{"compound": "amorphous HfO2 on amorphous InGaZn4O7", "system": "Zn atom (bonded to 4 O at 1.95 to 2.06 Å; 3.2 Å from the defect's centre; 1.8 Å into the amorphous InGaZn4O7 from the interface) at an O vacancy with added 2 H (charge +4; 1.2 Å into the amorphous InGaZn4O7 from the interface) in a stack", "method": "PBEsol ΔSCF on HSE06 geometries", "remark": "atoms' shifts narrowly missed their lab check; one small model of the interface; includes a wider rearrangement of the stack; the passivant doesn't stay bonded at the defect", "ΔBE(Zn 2p) vs. the interior mean of defect-free amorphous InGaZn₄O₇ [eV]": 0.33, "initial-state (IS) core-level shift ΔEIS of Zn 2p, with the mean binding energy inside the defect-free amorphous InGaZn₄O₇ taken as zero [eV]": 0.45, "screening contribution to the Zn 2p binding-energy shift with respect to the average inside the a-InGaZn₄O₇ without the defect [eV]": -0.12}
{"compound": "single Al atom on freestanding 1T-SnS₂ monolayer with one S vacancy in the top S layer", "method": "HSE06+rVV10 on r2SCAN+rVV10 geometries", "remark": "the same calculation in r2SCAN+rVV10 missed its lab check; may not be converged; the highest hop lies on one face, not in the crossing", "energy at the penetration transition state, referenced to the free atom [eV]": -2.25, "transition-state energy for passing through the sheet, relative to an adatom on the pristine sheet [eV]": 1.18}
{"compound": "gas-phase reaction Ge(iPr-amd)2 + H2O → Ge(OH)(iPr-amd) + HiPr-amd", "system": "iPr-amd: N,N'-diisopropylacetamidinato", "method": "ωB97M-V//PBE0-D3(BJ)", "remark": "not checked against measurements", "ΔH_rxn at 298 K [kJ/mol]": -18.3, "ΔrG (298 K, 1 bar) [kJ/mol]": -43, "ΔrG (500 K, 1 bar) [kJ/mol]": -60, "ΔrG (700 K, 1 bar) [kJ/mol]": -76}
{"compound": "N on O's site in amorphous In-Zn oxide (In:Zn = 1:1)", "system": "at an O site originally bonded to Zn at 1.93 Å, Zn at 1.95 Å, In at 2.05 Å, Zn at 2.18 Å", "method": "r²SCAN", "remark": "a learned potential made the glass; not checked against measurements, and a related check on crystals missed; one site in one model; in a larger cell the conduction band may take its electrons", "ε(+/-) − Ev [eV]": 0.59}
{"compound": "gaseous SiO", "system": "name: silicon monoxide", "method": "r2SCAN-D4//ωB97X-D3(BJ)", "remark": "this method's mean absolute error is over its lab check's limit", "IE_v [eV]": 11.34}
{"compound": "hydrogen-passivated Ge(100)-2×1 surface with one hydrogen atom on each dimer atom", "system": "etch step (*Ge)2(*GeH)GeH + HCl(g) → (*Ge)2(*GeH)GeCl + H2(g) (HCl replacing H), 1.28 nm² cell", "method": "r2SCAN+rVV10", "zero-point vibrational energy (ZPVE) correction to the barrier height from the adsorbed state [eV]": -0.04, "ZPE(TS) − ZPE(separated reactants) [eV]": -0.01, "ΔZPE for reactant adsorption [eV]": 0.03, "ZPE(separated products) − ZPE(separated reactants) [eV]": -0.08}
{"compound": "zinc-blende indium arsenide", "system": "Te_As center, in the growth that favours it most, with chemical potentials relative to the elements of -0.88 eV for Te and -0.72 eV for As", "method": "r2SCAN+rVV10 with HSE06 band edges", "remark": "not checked against measurements", "formation energy in the +1 charge state with the Fermi level at the valence band maximum [eV]": -0.47, "formation energy with the Fermi level at midgap [eV]": -0.26}
{"compound": "T-phase (P42/nmc) Hf₀.₅Zr₀.₅O₂ (100) film with 8 layers of metal ions and vacuum on both sides", "system": "indexed on a 3.6 × 3.6 × 5.2 Å cell, Hf and Zr in alternate planes, with 3 H2O taken up on each face per 37 Å² cell", "method": "r2SCAN+rVV10", "remark": "not checked against measurements; it may have no barrier to the lower form; only metastable", "average QTAIM charge of surface H₂O without cation coordination [e]": 0.00, "mean cation–H₂O bond distance for 1-fold coordinated H₂O at the surface [Å]": 2.29, "average Bader charge per surface H₂O with 1 cation neighbor [e]": 0.01}
{"compound": "H adatom layer on the Al-terminated (001) face of the θ phase, CuAl₂", "system": "1.46 nm² cell", "method": "optB88-vdW//rev-vdW-DF2", "remark": "not checked against measurements", "E_f per adsorbate at 21.9 nm⁻² (average, referenced to H₂(g)) [eV]": -0.11}
{"compound": "an isolated pair of neutral Nb and Xe atoms", "system": "lowest electronic state found, relative to the separate atoms", "method": "scalar-relativistic r2SCAN", "remark": "not checked against measurements", "interatomic potential energy U(r) at r = 2.4 Å [eV]": 0.941, "interatomic potential energy U(r) at r = 2.6 Å [eV]": 0.220, "interatomic potential energy U(r) at r = 2.8 Å [eV]": -0.051, "interatomic potential energy U(r) at r = 3 Å [eV]": -0.127}
{"compound": "the gas-phase dissociative electron attachment e⁻ + SnFBr3 → SnFBr2⁻ + Br", "method": "r2SCAN-D4//ωB97X-D3(BJ)", "remark": "not checked against measurements", "0 K thermochemical threshold energy [eV]": -0.98}
{"compound": "gaseous W(CO)4(OH2)", "system": "name: aquatetracarbonyltungsten", "method": "binary-encounter-Bethe (BEB) theory on Hartree-Fock orbitals with an ωB97M-V threshold", "remark": "not checked against measurements; Hartree-Fock's electronic state may differ from DFT's", "total cross section for ionization by electron impact at 8 eV [Å²]": 0.155, "total cross section for ionization by electron impact at 10 eV [Å²]": 1.36, "total cross section for ionization by electron impact at 12 eV [Å²]": 2.51, "total cross section for ionization by electron impact at 15 eV [Å²]": 3.89, "total cross section for ionization by electron impact at 20 eV [Å²]": 6.73, "total cross section for ionization by electron impact at 30 eV [Å²]": 12.2}
{"compound": "Na5 Sn2", "space_group": "#166", "system": "r2SCAN structure", "method": "PBEsol", "Sharvin conductance per unit area through the (0001) plane [×10¹⁵ S/m²]": 0.168, "Sharvin conductance per unit area through the (101̄0) plane [×10¹⁵ S/m²]": 0.228, "Sharvin conductance per unit area through the (112̄0) plane [×10¹⁵ S/m²]": 0.226, "Sharvin conductance per unit area through the (101̄1) plane [×10¹⁵ S/m²]": 0.228}
{"compound": "aqueous-phase scission of the zirconium–oxygen bond in Zr(OH)₃-OZr(OH)₃ (a molecular model for ZrO₂) by HCl", "system": "3 further explicit waters, etchant at 1 mol/L, its parts already together, a path on which the metal first binds the new group", "method": "PBE0-D3(BJ)/SMD//B3LYP-D4", "remark": "this method missed its lab check; includes the metal's uptake of water; the metal may hold too few waters; forms with a further bridge, which can be much lower, were left out", "Gibbs energy change ΔG for forming the prereaction complex from the separated reactants at 25 °C [kJ/mol]": -79.0, "free energy of the Zr–Cl bond-forming transition state TS1 relative to the isolated reactants at 25 °C [kJ/mol]": -62.8, "relative free energy of the pre-cleavage intermediate carrying a new non-aqua ligand on the metal (25 °C, sum of isolated reactants set to zero) [kJ/mol]": -89.2, "G(TS2) − G(separated reactants) for the Zr–O bond-breaking step at 25 °C [kJ/mol]": -48.3, "product-complex free energy at 25 °C, referenced to the free reactants [kJ/mol]": -64.4}
{"compound": "amorphous oxide with a metal composition of In:Ga:Zn = 1:1:4", "system": "Zn atom (bonded to 4 O; 2.44 Å from the defect) at an O vacancy (charge +2; the missing O was bonded to 1 In and 3 Zn; nearest metals In at 2.0 Å, Zn at 2.4 Å, Zn at 2.4 Å, Zn at 2.5 Å and Zn at 3.1 Å)", "method": "HSE06 on r2SCAN geometries", "remark": "such values missed their lab check; a learned potential made the glass", "QCC C_Q for Zn-67 [MHz]": 28.0}
{"compound": "titanium aluminide", "space_group": "#123", "system": "C bound to the Al vacancy, C next to 4 Ti and 1 Al, including the vacancy's formation, C taken from diamond, removed Al referred to the pure element", "method": "r2SCAN+rVV10 on rescaled r2SCAN geometries", "remark": "not checked against measurements; run without spin, though r2SCAN would give the crystal moments", "solution energy E_sol excluding zero-point energy [eV]": 2.16}
{"compound": "post-reactive complex for NbCl₅ + AlI₃ → NbCl₄I + AlClI₂ (ligand exchange, gas phase)", "system": "singlet", "method": "ωB97M-V//ωB97X-D3(BJ)", "remark": "not checked against measurements", "enthalpy change from the free reactants at 298 K [kJ/mol]": -91.6}
{"compound": "P42/mnm SnO₂ with [Bi_Sn] = 1.7×10²¹ cm⁻³ (6.25% of Sn sites)", "system": "periodic array of neutral dopants, at the undoped r2SCAN lattice, no spin-orbit coupling", "method": "LAK on r2SCAN geometries", "remark": "not checked against measurements; its carriers are neither clearly free nor bound", "theoretical mean energy of the minority-spin Bi s level in the gap (above the valence band edge) [eV]": 2.19, "theoretical bottom of the minority-spin Bi s level in the gap (above the valence band edge) [eV]": 1.81, "theoretical top of the minority-spin Bi s level in the gap (above the valence band edge) [eV]": 2.33, "filling of the minority-spin Bi s level in the gap [%]": 0.0, "share on Bi of the minority-spin Bi s level in the gap [%]": 32}
{"compound": "atomic B adlayer on Ru(101̄5)", "system": "1.35 nm² cell", "method": "RPBE//rev-vdW-DF2", "remark": "the surface itself rearranges; may be far too high, as forms that rebuild the surface were set aside", "mean energy of formation per adsorbate from BH₃(g) and H₂(g) at 17.7 per nm² [eV]": -1.26, "mean energy of formation per adsorbate from BH₃(g) and H₂(g) at 20.7 per nm² [eV]": -1.19}
{"compound": "amorphous oxide with a metal composition of In:Ga:Zn = 2:1:1", "system": "O atom (bonded to 3 In at 2.09 to 2.14 Å), defect-free, quenched sample 6", "method": "r2SCAN with semicore states", "remark": "such values missed their lab check; a learned potential made the glass", "¹⁷O quadrupole coupling constant (C_Q) [MHz]": 3.85}
{"compound": "Os2 P2 Sr1", "space_group": "#139", "system": "r2SCAN structure", "method": "r²SCAN", "average Fermi velocity [×10⁵ m/s]": 5.55}
{"compound": "Pca2₁ ZrO₂ with Ge on 6.25% of cation sites, the dopants filling neighbouring cation planes one after another along b", "system": "stress-free, Zr30Ge2O64 cell, uniform polarization reversal through the tetragonal structure", "method": "r2SCAN+rVV10", "mean anion–cation relative displacement [Å]": 0.456, "effective charge per anion over the polarisation reversal path [e]": -1.95}
{"compound": "cyclo[CCCHCHCH] adsorbed on Ni/Si-terminated NiSi(111) precovered with 13.0 Si per nm²", "system": "1.16 nm² cell", "method": "rev-vdW-DF2", "adsorbate net charge from Bader charge analysis [e]": -1.97, "work function change upon adsorption, ΔΦ [eV]": -0.25, "highest harmonic wavenumber of the adsorbate [cm⁻¹]": 3127}
{"compound": "(401)-oriented aluminum surface", "space_group": "#225", "system": "unreconstructed, vicinal to (100)", "method": "LDA on rescaled PBEsol geometries", "remark": "not checked against measurements", "WF [eV]": 4.37, "measured": "Al (Fm-3m): work function 4.08 eV (approximate, electrode metal)"}